First-principles data

We ran r²SCAN-D4/SMD//B3LYP-D4 on the aqueous cleavage of the Si-N bond of Si(NH2)3-NHSiH3 (a cluster model of silicon nitride) by HO2⁻ (keeping its O-O bond) (associative attack at 1 molar etchant, with 3 more water molecules included explicitly) (remark: this method missed its lab check; in ωB97M-V/SMD it lies below a neighboring minimum, so is no barrier from that side) and found that its Gibbs free energy of TS3 (Si-N bond cleavage and H transfer) relative to the separated reactants at 25 °C is 36.2 kJ mol⁻¹.